DFT results

| Crystal | System | Method | EA [eV] |
|---|---|---|---|
| cadmium dichloride | sheet, 2L, θ = 180°, Cl atop Cl | DFT (r2SCAN) | 3.85 |